DFT results

Crystal & Symmetry & Case & Functional & Remark & Result \\
\hline
tetragonal CuBe$_{2}$GaSe$_{4}$ & I$\bar{4}$2m, no. 121 & n-type carriers & r2SCAN with spin–orbit coupling & - & maximum S²σ/τ at 300 K 8.2 ×10¹⁰ W/(m K² s); maximum S²σ/τ at 600 K 27 ×10¹⁰ W/(m K² s); maximum S²σ/τ at 900 K 50 ×10¹⁰ W/(m K² s) \\
rhombohedral EuOF (europium oxyfluoride) & R$\bar{3}$m, no. 166 & at 600 K & DFT (r2SCAN) & - & 100 × F$_{cubic}$/F$_{harmonic}$ at classical thermal displacements 23; four-phonon scattering as a percentage of all scattering of heat-carrying phonons 8; percentage of κ$_{lat}$ carried by phonon coherences 9 \\
trigonal SrGeSeO$_{6}$ & P312, no. 149 & - & DFT (r2SCAN) & - & highest lattice vibrational frequency 762 cm⁻¹; highest zone-center longitudinal optical phonon frequency 762 cm⁻¹; phonon band center 413 cm⁻¹; first-moment Debye temperature 793 K; widest phononic band gap 39 cm⁻¹; vibrational energy at 0 K 76.9 meV/atom \\
tetragonal Cu$_{4}$TiSe$_{4}$ & I$\bar{4}$2m, no. 121 & - & DFT (r2SCAN) & signs depend on the cell's orientation & second-order nonlinear coefficient d$_{14}$ -114 pm/V \\
SrAl2Se4 & Cccm & holes & HSE06 with spin–orbit coupling & - & absolute Seebeck coefficient S(T = 300 K) at doping level N = 1e+18 cm⁻³ 615 μV K⁻¹; absolute Seebeck coefficient S(T = 300 K) at doping level N = 1e+19 cm⁻³ 417 μV K⁻¹; absolute Seebeck coefficient S(T = 300 K) at doping level N = 1e+20 cm⁻³ 225 μV K⁻¹; absolute Seebeck coefficient S(T = 300 K) at doping level N = 1e+21 cm⁻³ 64 μV K⁻¹ \\
hexagonal Sr(OH)Cl (strontium hydroxychloride) & P6$_{3}$mc, no. 186 & - & DFT (r2SCAN) & signs depend on the cell's orientation & second-order nonlinear coefficient d$_{33}$ 1.23 pm/V; second-order nonlinear coefficient d$_{31}$ 0.20 pm/V \\
hexagonal Lu (lutetium) & P6$_{3}$/mmc, no. 194 & - & DFT (r2SCAN) & - & Δa/a$_{0}$ in percent at a ΔV/V$_{0}$ of 1% 0.32; % change in c per 1% change in cell volume 0.36 \\
Cd4Te2SeS & I-42m & - & r2SCAN with spin–orbit coupling & The undoped crystal's own electrons and holes change the coefficient by 10 μV/K or more up to 10¹⁸ per cm³ at 900 K, and the second set's often at heavier doping and lower temperature too. Those values hang on the gap, and on giving electrons and holes the same relaxation time. r2SCAN usually makes a gap too narrow. HSE06 gives these bands a gap of 1.16 eV & n$_{i}$(600 K) 5.5e+15 cm^-3; n$_{i}$(900 K) 1.5e+17 cm^-3 \\